1. CaScCu2Ga2 (P-3m1), (11-20) surface, 6.4 Å film: HSE06 hybrid DFT (remark: doubtful: it includes the strain energy of another functional's geometry) surface energy 1.4 J/m2
2. Ta2MoGa (P4/mmm): rMS-RPBEl (remark: doubtful: it includes the strain energy of another functional's geometry) energy of formation -0.2 eV/atom
3. Ti3NbS8 (P-3m1): DFT-LDA energy of formation -1.5 eV/atom
4. Sr6N2BiSb (Fm-3m), neutral strontium monovacancy (VSr), supercell of 30 atoms: DFT (PBEsol) calculated widest gap near the Fermi level 0.381 eV, calculated gap between filled and empty levels 0.000 eV
5. NbPtGe (Pnma): rev-vdW-DF2 density of states within about 0.4 eV of the Fermi level 0.608 states/eV per atom
6. AgCu4AuSn2 (Amm2), magnesium substitutional on silver (MgAg), sublattice concentration 1/4: optPBE-vdW (remark: doubtful: it includes the strain energy of another functional's geometry) substitution energy -0.5 eV
7. TlSbO4 (Cmmm): r2SCAN meta-GGA calculated band gap 0.3 eV
8. HfNbTe4 (P-3m1), aluminum substitutional on niobium (AlNb), sublattice concentration 1/4: r2SCAN+D3(BJ) lattice constant a 3.890 Å, lattice constant c 13.40 Å, mean distance from the doped site to its 6 nearest neighbours 2.790 Å, change in volume per atom 2.053 %
9. VNbO4 (Pbcn): r2SCAN meta-GGA volume 11 Å³/atom
10. CsHgBiF6 (P312), (11-20) surface, 9.4 Å film: DFT (PBEsol) electron affinity 3.6 eV
11. Sc4GeTe3 (Cmmm), indium substitutional on germanium (InGe), sublattice concentration 1/4: DFT (PBEsol) substitution energy 1.6 eV
12. La2AsSe (P4/mmm): PET-MAD-S 1.6 (machine-learned potential) bulk modulus 66 GPa
13. Zn2GaNO2 (Cmc21), (100) surface, 9.6 Å film: r2SCAN+D4 surface energy 1.1 J/m2
14. Pt4NiCu4(001) (I4/mmm), thickness t = 3.7 Å: EAM (force field) surface energy 2.5 J/m2
15. SrAg5 (F-43m), sodium substitutional on strontium (NaSr), sublattice concentration 1/4: SevenNet-0 (machine-learned potential) substitution energy 0.9 eV
16. Sr2AlBiO6 (I4/m), neutral O vacancy (6-fold site), 30-atom cell: HSE06 hybrid DFT calculated widest gap near the Fermi level 0.966 eV, calculated gap between filled and empty levels 0.905 eV
17. WCo2Ni (I4/mmm): EAM (force field) (remark: doubtful: it relaxed to a cell whose proportions differ from the given one's by over 8%) elastic constant C11 171.1 GPa, elastic constant C12 285.8 GPa, elastic constant C13 178.0 GPa, elastic constant C33 264.6 GPa, elastic constant C44 95.39 GPa
18. 1T-NbSe2, yttrium substitutional on niobium (YNb), sublattice concentration 1/9: OFR2 (remark: doubtful: it includes the strain energy of another functional's geometry) substitution energy -1.4 eV
19. CoNiZnGe (F-43m), neutral germanium on the cobalt site (GeCo), supercell of 32 atoms: r2SCAN meta-GGA density of states within about 0.4 eV of the Fermi level 0.346 states/eV per atom, spin polarisation near the Fermi level -12.64 %, largest spin moment on one atom 1.223 μB
20. Ga8P2As3Sb3 (P3m1): DFT-LDA calculated gap between filled and empty levels 0.000 eV
21. YTiF6(001) (Fm-3m), thickness t = 4.1 Å: DFT (PBEsol) calculated band gap 0.0 eV
22. MgYTl(10-10) (P-62m), thickness t = 19.4 Å: DFT (PBEsol) work function 3.4 eV
23. Mg3MoO6 (R-3), neutral hydrogen in an interstitial position (H(i)), supercell of 40 atoms: HSE06 hybrid DFT largest shift of a host atom 0.223 Å
24. ZrRu2Si2 (I4/mmm), (100) surface, 6.1 Å film: HISS work function 4.8 eV